{"compound": "HfZrPd4In2", "space_group": "P-6m2", "system": "(11-20) surface, 6.7 Å film", "method": "r2SCAN", "electron work function [eV]": 4.43}
{"compound": "TiTaNi2AlSi3", "space_group": "#25", "method": "PBEsol", "K_0 [GPa]": 171}
{"compound": "InGaAlSb3", "space_group": "Pm", "system": "neutral In vacancy (site 2 of 2), 48-atom cell", "method": "HSE06", "calculated maximum gap around the Fermi energy [eV]": 0.541, "calculated E_LUMO − E_HOMO [eV]": 0.000}
{"compound": "Na3BrI2(110) surface", "space_group": "#139", "system": "d_slab = 9.4 Å", "method": "HSE06", "calculated band gap [eV]": 4.86}
{"compound": "Rb2CaZn2S4", "space_group": "#12", "system": "neutral vacancy on the S sublattice (VS) (3-fold site), vs. pure elements, 36 atoms/cell", "method": "LDA", "remark": "doubtful: it includes the strain energy of another functional's geometry", "defect formation enthalpy ΔH_f [eV]": 3.93}
{"compound": "Ruddlesden–Popper Sr3Ti2O7", "system": "Mo incorporated on the Sr sublattice (MoSr) (12-fold site), x_Mo = 16.7%", "method": "r2SCAN+rVV10", "net spin magnetisation per cell [μ_B]": 2, "maximum spin magnetic moment on a single atom [μ_B]": 1.400}
{"compound": "LiFeAl2O6", "space_group": "C2/m", "system": "Mn substituting for Fe, 1 in 5", "method": "r2SCAN", "remark": "not the ground state", "net spin magnetisation per cell [μ_B]": 14, "maximum spin magnetic moment on a single atom [μ_B]": 2.572}
{"compound": "CsCl2(100) surface", "space_group": "#139", "system": "d_slab = 9.4 Å", "method": "PBEsol", "calculated band gap [eV]": 1.92}
{"compound": "Ru3Ir", "space_group": "P63/mmc", "method": "vdW-DF3-opt1", "average DOS within approximately ±0.2 eV of the Fermi level [states/eV per atom]": 0.874}
{"compound": "PbHfO3 (lead hafnate)", "space_group": "#12", "system": "(110) slab, d_slab = 3.7 Å", "method": "rev-vdW-DF2", "remark": "doubtful: it includes the strain energy of another functional's geometry", "surface energy [J/m2]": 0.61}
{"compound": "Cd4GaP7", "space_group": "P1", "system": "far pair", "method": "HSE06", "calculated maximum gap around the Fermi energy [eV]": 0.451, "calculated E_LUMO − E_HOMO [eV]": 0.451, "pair interaction energy (negative = attractive) [eV]": -0.329}
{"compound": "ordered In0.375Ga0.125Al0.5N", "space_group": "#156", "system": "neutral vacancy on the Al sublattice (VAl) (site 2 of 4), 48-atom simulation cell", "method": "OFR2", "remark": "doubtful: the moment doesn't fit the electron count, so bands are partly filled on this k-mesh", "net spin magnetisation per cell [μ_B]": 2.761, "maximum spin magnetic moment on a single atom [μ_B]": 0.506}
{"compound": "Cs2Na3Br5", "space_group": "C2/m", "method": "r2SCAN", "volume [Å^3/atom]": 35.1}
{"compound": "ordered TlO3Br0.5Cl0.5", "space_group": "#160", "method": "HSE12", "calculated band gap [eV]": 5.83}
{"compound": "monoclinic wolframite-type copper(II) tungstate(001) surface", "space_group": "#13", "system": "d_slab = 5.0 Å", "method": "r2SCAN", "remark": "not the ground state", "maximum spin magnetic moment on a single atom [μ_B]": 0.681}
{"compound": "LaZn2GaAl(010) surface", "space_group": "#44", "system": "d_slab = 10.5 Å", "method": "r2SCAN", "mean NN distance [Å]": 2.675, "slab thickness between the outermost nuclei [Å]": 8.692, "separation of the closest pair of atoms [Å]": 2.490}
{"compound": "TiTa5Al2C4", "space_group": "#156", "system": "Mg incorporated on the Ti sublattice (MgTi), 1 out of 4", "method": "HISS", "average DOS within approximately ±0.4 eV of the Fermi level [states/eV per atom]": 0.203}
{"compound": "LiAgBi2ZrO4Se2", "space_group": "#119", "method": "PBEsol", "volume [Å^3/atom]": 15.8}
{"compound": "Cs2AgBiI2Br4", "space_group": "#139", "method": "r2SCAN", "ρ [g/cm^3]": 4.893, "mean NN distance [Å]": 3.109, "a [Å]": 8.092, "cell length c [Å]": 11.98, "mean Br–neighbor distance (2 nearest neighbors) [Å]": 2.861, "mean I–neighbor distance (2 nearest neighbors) [Å]": 2.996}
{"compound": "CaCu2In", "space_group": "Pmma", "method": "PBEsol", "average DOS within approximately ±0.2 eV of the Fermi level [states/eV per atom]": 0.423, "G_Hill [GPa]": 32.21, "E_VRH [GPa]": 83.36, "isotropic Poisson ratio (VRH)": 0.294, "aggregate compressional wave velocity V_P [km/s]": 4.189, "transverse acoustic velocity v_T in polycrystalline form [km/s]": 2.263}
{"compound": "CoNi4(001) surface", "space_group": "#87", "system": "d_slab = 3.5 Å", "method": "BLYP", "electron work function [eV]": 4.66}
{"compound": "SrW2O6", "space_group": "#12", "method": "r2SCAN+rVV10", "volume [Å^3/atom]": 13.8}
{"compound": "Mg6Si2N", "space_group": "#225", "method": "r2SCAN", "volume [Å^3/atom]": 16.8}
{"compound": "orthorhombic-I hafnium dioxide(010) surface", "system": "d_slab = 10.0 Å", "method": "r2SCAN", "surface energy [J/m2]": 2.06}